{"compound": "CeW2CN2", "space_group": "C2/m", "method": "GGA-PBE", "formation energy per atom [eV atom⁻¹]": -0.6}
{"compound": "URh2B2C", "space_group": "I4/mmm", "method": "r²SCAN", "formation energy per atom [eV atom⁻¹]": -0.6}
{"compound": "Mo3Fe9Ga4Al2", "space_group": "Pmmn", "method": "LDA", "formation energy per atom [eV atom⁻¹]": -0.2}
{"compound": "NaNbO3", "space_group": "P2/m", "method": "GGA-PBE", "formation energy per atom [eV atom⁻¹]": -2.4, "measured": "NaNbO3 (Pbcm): formation enthalpy = -1315.9 kJ/mol (298 K)"}
{"compound": "Na2CuInF7", "space_group": "Imma", "method": "r²SCAN", "formation energy per atom [eV atom⁻¹]": -2.6}
{"compound": "Lu4Ag3F15", "space_group": "P-6", "method": "HSE06", "formation energy per atom [eV atom⁻¹]": -3.4}
{"compound": "La2NBr3", "space_group": "Ibam", "method": "r²SCAN+rVV10", "formation energy per atom [eV atom⁻¹]": -2.2}
{"compound": "MgSn2Cl6", "space_group": "R-3", "method": "r²SCAN+rVV10", "formation energy per atom [eV atom⁻¹]": -1.5}
{"compound": "chalcopyrite CuAlS2", "space_group": "I-42d", "method": "r²SCAN+rVV10", "formation energy per atom [eV atom⁻¹]": -1.0}
{"compound": "Sn5I12", "space_group": "P312", "method": "r²SCAN+rVV10", "formation energy per atom [eV atom⁻¹]": -0.5}
{"compound": "AgSi2AsS6", "space_group": "C2/c", "method": "r²SCAN", "formation energy per atom [eV atom⁻¹]": -0.4}
{"compound": "AlOCl", "space_group": "P42/nmc", "method": "r²SCAN", "formation energy per atom [eV atom⁻¹]": -2.6, "measured": "AlOCl (orthorhombic): formation enthalpy = -793.3 kJ/mol (298 K)"}
{"compound": "CsClO3", "space_group": "R3m", "method": "r²SCAN+rVV10", "formation energy per atom [eV atom⁻¹]": -0.9, "measured": "formation enthalpy = -94.6 kcal/mol, or -0.82 eV/atom (298 K)"}
{"compound": "Li4Al3H13", "space_group": "I-43m", "method": "r²SCAN", "formation energy per atom [eV atom⁻¹]": -0.2}
{"compound": "Rb5Cu4O9", "space_group": "Immm", "method": "r²SCAN", "formation energy per atom [eV atom⁻¹]": -1.1}
{"compound": "PaCBr", "space_group": "Pmmn", "method": "r²SCAN+rVV10", "formation energy per atom [eV atom⁻¹]": -1.0}
{"compound": "CeRe4B4", "space_group": "P42/n", "method": "GGA-PBE", "formation energy per atom [eV atom⁻¹]": -0.3}
{"compound": "Zr2RhZn", "space_group": "Fm-3m", "method": "r²SCAN", "formation energy per atom [eV atom⁻¹]": -0.5}
{"compound": "Ti4Nb13", "space_group": "I4/m", "method": "r²SCAN", "formation energy per atom [eV atom⁻¹]": 0.0}
{"compound": "Zn2Mn3O8", "space_group": "R-3m", "method": "r²SCAN", "formation energy per atom [eV atom⁻¹]": -1.8}
{"compound": "LiTlZn2Te4", "space_group": "I-42m", "method": "r²SCAN+rVV10", "formation energy per atom [eV atom⁻¹]": -0.5}
{"compound": "RaMo3Sb3", "space_group": "P63/m", "method": "r²SCAN", "formation energy per atom [eV atom⁻¹]": -0.3}
{"compound": "Tl2FeCl5", "space_group": "P4/mmm", "method": "r²SCAN+U+rVV10", "formation energy per atom [eV atom⁻¹]": -1.1}
{"compound": "ZnB2O4", "space_group": "Pc", "method": "GGA-PBE", "formation energy per atom [eV atom⁻¹]": -2.1}